First-principles data

According to r2SCAN, Sr4Mg3Zn (space group P4/mmm) has a shear modulus of 13.5 GPa, a Young's modulus of 33.6 GPa, a Poisson ratio of 0.25, a density of 2.91 g/cm³, a hydrostatic bulk modulus of 22.0 GPa and a universal anisotropy index of 1.5.

According to HSE06, K3AcNb2O8 (space group P-3m1) has a computed band gap of 5.6 eV.

According to r2SCAN shifted to the HSE06 gap, Tl2Ni(CN)4 (space group P21/c) has an onset of direct absorption at 1 per μm of 3.58 eV, a computed onset above band gap of 0.25 eV, an onset of direct absorption at 10 per μm of 3.59 eV, a direct absorption at 589 nm of 0.00 per μm and an efficiency of an ideal solar cell 0.5 μm thick by direct absorption of 0.9 %.

According to GW (G₀W₀@r2SCAN), palladium(II) sulfate (PdSO4) (space group C2/c) has a computed band gap of 3.4 eV.

According to r2SCAN+U, LaZnFeTiO6 (space group Pc) has a bulk modulus of 137 GPa.

At the r2SCAN level, SrNiCuAl5 (space group Imm2) shows a bulk modulus of 84 GPa.

At the r2SCAN level, WRuZn (space group P4/nmm) shows a formation energy of -0.1 eV per atom.

At the r2SCAN+U level, FeMoO4 (space group P21/c) shows a volume of 14 Å³ per atom.

At the r2SCAN level, Mg4Ni (space group Ibam) shows an interband ε2 (0.5 eV) of 179, an interband ε2 (0.75 eV) of 54, an interband ε2 (1 eV) of 30, an interband ε2 (1.25 eV) of 28, an interband ε2 (1.5 eV) of 29 and an interband ε2 (2 eV) of 18.

At the HSE06 level, K2MnSnI6 (space group R-3) shows a sizes of the largest moments within atomic spheres (Mn) of 4.62 μB.

According to r2SCAN, Sc2Pt4GeSi (space group Amm2) has a resistivity times mean free path along worst axis of 36.8 ×10⁻¹⁶ Ω m².

At the HSE06 level, Tl2CdBr3F (space group Immm) shows a computed least direct gap of 3.55 eV, a computed band gap with spin-orbit coupling of 2.99 eV and a computed least direct gap with spin-orbit coupling of 3.28 eV.

At the r2SCAN level, the 121Sb Mössbauer spectrum of CaTaSbO6 (space group P-31c) shows an isomer shift against InSb (Sb) of 8.16 mm/s, a quadrupole coupling (Sb) of -0.96 mm/s, a field gradient Vzz (Sb) of 2.20 ×10²¹ V/m² and a field gradient's asymmetry (Sb) of 0.00.

At the r2SCAN level, V6IrAl (space group Pm-3) shows a nearest neighbours (V–V) of 2.36 Å, a nearest neighbours (V–Ir) of 2.66 Å and a nearest neighbours (V–Al) of 2.67 Å.

According to r2SCAN, AgBiO2 (space group C2/m) has a volume of 18 Å³ per atom.

At the r2SCAN+rVV10 level, C13H19NO2 (space group Cc) shows an electron density of states mass of 5.7 m_e, an effective density of conduction states at 300 K of 3.4e+20 per cm³, a distance to the next conduction band of 0.01 eV, a hole mass of 30 m_e, a hole density of states mass of 18 m_e and an effective density of valence states at 300 K of 1.9e+21 per cm³.

According to r2SCAN+rVV10 shifted to the HSE06 gap, C20H18N4O4 (space group P-1) has an onset of direct absorption at 1 per μm of 3.57 eV, a computed onset above band gap of 0.18 eV, an onset of direct absorption at 10 per μm of 3.57 eV, a direct absorption at 589 nm of 0.00 per μm and an efficiency of an ideal solar cell 0.5 μm thick by direct absorption of 1.0 %.

According to r2SCAN+rVV10, Rb2ZrCl8 (space group C2/m) has an electron density of states mass of 9.5 m_e, an effective density of conduction states at 300 K of 7.4e+20 per cm³, a distance to the next conduction band of 0.72 eV, a hole mass of 4.1 m_e, a hole density of states mass of 3.9 m_e and an effective density of valence states at 300 K of 1.9e+20 per cm³.

At the HSE06 level, C18H17ClN2O2 (space group P-1) shows a computed least direct gap of 2.60 eV and a computed band gap with spin-orbit coupling of 2.57 eV.

According to r2SCAN+rVV10, TlSrPuCl6 (space group P-31c) has a formation energy of -2.3 eV per atom.

At the r2SCAN level, CuAuTeSe3 (space group P21/m) shows a nearest neighbours (Cu–Se) of 2.38 Å, a nearest neighbours (Se–Se) of 2.43 Å, a nearest neighbours (Au–Se) of 2.51 Å and a nearest neighbours (Cu–Te) of 2.59 Å.

At the r2SCAN level, iron diboride (FeB2) (space group Pnma) shows an energy above hull of 40 meV/atom, a cohesive energy of 5.82 eV/atom and a density of 6.06 g/cm³.

According to r2SCAN+rVV10, CsNaHg2Br6 (space group R-3) has a mean Bader basin volume (Cs) of 38.9 Å³, a mean Bader basin volume (Na) of 9.3 Å³, a mean Bader basin volume (Hg) of 21.0 Å³ and a mean Bader basin volume (Br) of 38.0 Å³.

At the r2SCAN+rVV10 level, C16H22STi (space group P-1) shows a mean Bader basin volume (Ti) of 9.2 Å³, a mean Bader basin volume (C) of 10.8 Å³, a mean Bader basin volume (H) of 6.9 Å³ and a mean Bader basin volume (S) of 28.5 Å³.

At the r2SCAN level, V5Mn6Al (space group Immm) shows a states at the Fermi level per eV per atom of its element (V 3d) of 0.34, a states at the Fermi level per eV per atom of its element (Mn 3d) of 0.37 and a states at the Fermi level per eV per atom of its element (Al 3p) of 0.36.

At the r2SCAN level, Ca2Ru2O7 (space group Ima2) shows an electrons per atom (filled shells, Ru 4d) of 5.5, a band centre from the valence band top (filled shells, Ru 4d) of -4.39 eV, an electrons per atom (filled shells, O 2p) of 5.0 and a band centre from the valence band top (filled shells, O 2p) of -3.13 eV.

According to r2SCAN+rVV10, sodium hexahydroxyplatinate(IV) (Na2Pt(OH)6) (space group P-3) has an electron effective mass of 1.50 electron masses.

According to r2SCAN+rVV10, Rb3Sc3TiSe8 (space group R-3m) has a mean Bader basin volume (Rb) of 27.6 Å³, a mean Bader basin volume (Sc) of 10.7 Å³, a mean Bader basin volume (Ti) of 10.0 Å³ and a mean Bader basin volume (Se) of 35.1 Å³.

According to r2SCAN+rVV10, SrTe3 (space group P4/mmm) has an interband ε2 (0.5 eV) of 3.4, an interband ε2 (0.75 eV) of 0.91, an interband ε2 (1 eV) of 0.39, an interband ε2 (1.25 eV) of 0.21, an interband ε2 (1.5 eV) of 0.14 and an interband ε2 (2 eV) of 0.63.

According to r2SCAN, CaNi2Al9 (space group I41/amd) has a plasma frequency of 3.19 eV, a rms Fermi velocity of 4.36 ×10⁵ m/s, a resistivity times mean free path of 23.3 ×10⁻¹⁶ Ω m², a lowest plasma frequency of 2.98 eV, a highest plasma frequency of 3.56 eV and a resistivity times mean free path along best axis of 18.8 ×10⁻¹⁶ Ω m².

At the r2SCAN level, Zr5GaGe3 (space group P63/mcm) shows a nearest neighbours (Zr–Ga) of 2.69 Å, a nearest neighbours (Zr–Ge) of 2.83 Å and a nearest neighbours (Zr–Zr) of 2.86 Å.

At the r2SCAN level, FeZn8 (space group I4/mmm) shows a nearest neighbours (Zn–Zn) of 2.66 Å and a nearest neighbours (Fe–Zn) of 2.67 Å.